DFT results

[HISS] Si vacancy near the interface of SiO2 on the polar faces of 4H-SiC (model 4), interface 2: SiO2 on C-face 4H-SiC(000-1), depth in SiC: 1.3 Å, nearest neighbors of site: 4 C (remark: one site in one model; one charge is only metastable; the same calculation in HSE06 missed its lab check): ε(-3/-4) − E_VBM, 4H-SiC = 5.00 eV
[TASK] Si on C's site near the interface of Al2O3 on 4H-SiC(0001), 5.8 Å into the 4H-SiC from interface 2, the C face, (000-1), of 4H-SiC against Al2O3, at a site bonded to 4 Si (remark: one site in one model; one charge is only metastable; the same calculation in HSE06 missed its lab check): ε(+2/+1) − E_VBM, 4H-SiC = -0.41 eV